Calculated properties

Task: estimate the r²SCAN result for monoclinic AlGaSb2 (P2_1/m).
Answer: density 4.780 g cm⁻³, avg. NN distance rNN 2.594 Å, cell length a 7.555 Å, b lattice parameter 4.369 Å, c lattice constant 7.590 Å and angle β between the conventional lattice vectors a and c 109.3 degrees

Task: estimate the r²SCAN result for hexagonal scandium monotelluride (P-6m2).
Answer: density 5.600 g cm⁻³, avg. NN distance rNN 2.968 Å, cell length a 3.930 Å, c lattice constant 3.825 Å and mean bond length between the Te site and its 6 nearest neighbours 2.968 Å
Experimentally, ScTe (hexagonal, P63/mmc) has a density of 5.65 g/cm³ (298 K).

Task: estimate the PBEsol result for tetragonal AlZr6Ag (P4/mmm).
Answer: density 6.953 g cm⁻³, avg. NN distance rNN 3.050 Å, cell length a 4.335 Å, c lattice constant 8.669 Å and mean bond length between the Ag site and its 12 nearest neighbours 3.079 Å

Task: estimate the r²SCAN result for cubic AuCa2Sb (Fm-3m).
Answer: density 6.281 g cm⁻³, avg. NN distance rNN 3.247 Å, cell length a 7.500 Å and mean bond length between the Ca site and its 8 nearest neighbours 3.247 Å

Q: What does r²SCAN give for tetragonal ZnLiCsTe2 (I-4m2)?
A: The density is 4.830 g cm⁻³, the avg. NN distance rNN is 2.979 Å, the cell length a is 4.487 Å, the c lattice constant is 15.72 Å and the mean bond length between the Te site and its 4 nearest neighbours is 2.734 Å.

Q: What does r²SCAN give for monoclinic Al4PAs3 (C2/m)?
A: The density is 4.279 g cm⁻³, the avg. NN distance rNN is 2.565 Å, the cell length a is 12.28 Å, the b lattice parameter is 3.666 Å, the c lattice constant is 6.364 Å and the angle β between the conventional lattice vectors a and c is 99.94 degrees.

Q: What does r²SCAN give for NaAuBaTe2 (P2/c)?
A: The density is 5.629 g cm⁻³, the avg. NN distance rNN is 2.887 Å, the cell length a is 7.917 Å, the b lattice parameter is 5.312 Å, the c lattice constant is 8.912 Å and the angle β between the conventional lattice vectors a and c is 105.4 degrees.

Task: estimate the r²SCAN result for rhombohedral PtRh (R-3m).
Answer: density 17.05 g cm⁻³, avg. NN distance rNN 2.732 Å, cell length a 2.744 Å, c lattice constant 13.36 Å and minimum distance from Rh to any other atom 2.732 Å

Q: What does r²SCAN give for FrLaS2 (P63/mmc)?
A: The density is 5.251 g cm⁻³, the avg. NN distance rNN is 3.101 Å, the cell length a is 4.348 Å, the c lattice constant is 16.46 Å and the mean bond length between the La site and its 6 nearest neighbours is 2.930 Å.

Q: What does PBEsol give for orthorhombic NbTaRb2S6 (Imm2) (remark: doubtful: the cells may differ in a second way, such as a distortion that only some of them made, so their differences needn't come from the stated change)?
A: The density is 4.073 g cm⁻³, the avg. NN distance rNN is 2.470 Å, the Nb–neighbour distance averaged over the 4 closest atoms is 2.343 Å and the Ta–neighbour distance averaged over the 4 closest atoms is 2.272 Å.

Task: estimate the r²SCAN result for hexagonal Al2Ni4ZrY (P-6m2).
Answer: density 6.319 g cm⁻³, avg. NN distance rNN 2.519 Å, cell length a 4.096 Å, c lattice constant 8.478 Å and mean bond length between the Y site and its 8 nearest neighbours 2.877 Å

Q: What does r²SCAN give for orthorhombic Ni3Ba2S5 (Cmmm)?
A: The density is 4.316 g cm⁻³, the avg. NN distance rNN is 2.395 Å, the cell length a is 4.477 Å, the b lattice parameter is 23.95 Å, the c lattice constant is 4.385 Å and the mean bond length between the Ni site and its 4 nearest neighbours is 2.279 Å.

Q: What does r²SCAN give for MnCdZnO3 (P-3m1) (remark: not the ground state)?
A: The density is 6.949 g cm⁻³, the avg. NN distance rNN is 2.207 Å, the cell length a is 3.155 Å, the c lattice constant is 15.56 Å and the mean bond length between the Mn site and its 6 nearest neighbours is 2.208 Å.

Q: What does r²SCAN give for orthorhombic Al6Ga3Zr2Hf (Fmmm)?
A: The density is 5.854 g cm⁻³, the avg. NN distance rNN is 2.754 Å, the cell length a is 5.516 Å, the b lattice parameter is 9.091 Å, the c lattice constant is 16.56 Å and the Hf–neighbour distance averaged over the 12 closest atoms is 2.914 Å.

Task: estimate the r²SCAN result for cubic ZnCuPtSc (F-43m).
Answer: density 10.03 g cm⁻³, avg. NN distance rNN 2.707 Å, cell length a 6.252 Å and mean bond length between the Cu site and its 12 nearest neighbours 2.847 Å

Q: What does r²SCAN give for AgCu2AlS4 (I-42m)?
A: The density is 4.222 g cm⁻³, the avg. NN distance rNN is 2.291 Å and the cell length a is 5.434 Å.